First-principles data

| Crystal | Space group | System | Functional | Remark | Result |
|---|---|---|---|---|---|
| TiB12 | Fm-3m, No. 225 | - | PET-OMat-S (machine-learned potential) | - | bulk elastic modulus 213 GPa |
| AuGa | Pnma, No. 62 | - | DFT-HSE06 | doubtful: it relaxed to a cell whose proportions differ from the given one's by over 8% | formation energy from the elements -0.23 eV/atom |
| Ni2Ag2In5Bi | P3m1, No. 156 | (0001) in-plane biaxial strain of +3%, no out-of-plane cell relaxation | DFT-HSE06 | - | theoretical band gap E_g 0.00 eV |
| Li8Cu | I4/mmm, No. 139 | biaxially strained by -1% in the (100) plane | DFT-PBEsol | - | theoretical band gap E_g 0.00 eV |
| TiB2 | P6/mmm | on the lattice of InB2 | DFT-PBEsol | - | reflectivity R(λ = 589 nm) 52.25 %; index of refraction at 589 nm 2.893; Im(ñ) at 589 nm 3.013; index of refraction at 193 nm 1.481; Im(ñ) at 193 nm 2.389 |
| ordered In0.6Al0.4As | R3m, No. 160 | - | r²SCAN-L | - | median energy of optical excitations 3.986 eV |
| PbVF6 | R-3m, No. 166 | - | DFT-HSE06 | - | ρ_calc 5.800 g/cm³; mean NN distance 1.949 Å; lattice constant a 7.256 Å; cell parameter along the c axis 7.011 Å; mean Pb-site bond distance (CN = 12) 2.771 Å |
| ordered Cd0.25Mg0.75Se | Pmm2, No. 25 | - | DFT-PBEsol | - | formation energy from the elements -1.05 eV/atom |
| Co7Ni5 | Pmm2 | +1% uniaxial strain along [001] | DFT-HSE06 | doubtful: the cell isn't fully relaxed | net magnetic moment μ 1.63 μ_B/atom |
| ordered RbCd0.5Zn0.5F3 | Fm-3m, No. 225 | - | optB88-vdW | - | formation energy from the elements -2.79 eV/atom |
| AgAlSe2O8 | C2/m, No. 12 | 2 GPa | DFT-HSE06 | - | theoretical E_g^dir 4.084 eV |
| Sc4P2Se3 | C2/m, No. 12 | - | BEEF-vdW | - | formation energy from the elements -1.45 eV/atom |
| LaNiAl | C2/m, No. 12 | - | DFT-HSE06 | - | bulk elastic modulus 68 GPa |
| AsNO | Cc, No. 9 | at the lattice parameters of PNO | HSE06+BSE | - | E_B of the lowest-lying direct exciton 0.683 eV; excitation energy of the lowest-lying bright excitonic state 4.560 eV; index of refraction n at a wavelength of 589 nm accounting for electron-hole attraction 2.111 |
| ordered Mg0.25Hg0.25Zn0.5Te | Ama2, No. 40 | - | DFT-HSE06 | - | ρ_calc 5.673 g/cm³; mean NN distance 2.698 Å; lattice constant a 8.967 Å; unit-cell edge length b 8.972 Å; cell parameter along the c axis 12.61 Å |
| YbZn2P2 | P-3m1 | - | DFT-HSE06 | doubtful | theoretical E_g^dir 1.523 eV |
| AuCu5P | P4/mmm, No. 123 | - | vdW-DF3-opt2 | - | near-Fermi-level density of states (DOS, window half-width ≈ 0.2 eV) 0.374 states/eV per atom |
| C8H18N2Te4 | C2/m, No. 12 | biaxially strained by +1.5% in the (100) plane | revTPSS | - | theoretical E_g^dir 1.197 eV |
| Ti5Ni6Cu | Immm, No. 71 | - | r²SCAN+rVV10 | - | formation energy from the elements -0.33 eV/atom |
| VFe3 | Pm-3m, No. 221 | - | DFT (LDA) | - | elastic-constant Debye temperature T_D 602.3 K |
| C16H8Te3 | P212121 | - | r²SCAN+D3(BJ) | - | ρ_calc 2.655 g/cm³; mean NN distance 1.282 Å; lattice constant a 4.169 Å; unit-cell edge length b 8.377 Å; cell parameter along the c axis 41.76 Å; mean Te-site bond distance (CN = 2) 2.061 Å |
| C16H8Se3 | P2_12_12_1, No. 19 | at the lattice parameters of C16H8S3 | rVV10 | - | theoretical E_g^dir 2.492 eV |
| EuGe2-type BaSi2 | - | - | AM05 | - | near-Fermi-level density of states (DOS, window half-width ≈ 0.2 eV) 0.336 states/eV per atom; average electron speed at the Fermi level 5.720 10⁵ m/s |
| PdAuAg2Sn6 | P2, No. 3 | -0.8% axial strain in the [100] direction | DFT-r2SCAN | - | largest Sn–ligand distance in the first coordination shell 3.455 Å; strain averaged over the two transverse directions 0.317 % |